DFT results

compound; functional; closest N(ads)–Mo(surf) contact [Å]; closest B(ads)–Mo(surf) contact [Å]; r_max(N–B), adsorbate-internal bonds [Å]
NBN adsorbed on the Mo(110) surface; rev-vdW-DF2; 2.07; 2.25; 1.44